Computed values

crystal & symmetry & method & perceptual lightness L* & a* (CIELAB colour) & b* value & CIE 1976 a,b chroma \\
\hline
NbMo8 & I4/mmm & r²SCAN & 81 & 0.00 & 0.00 & 0.00 \\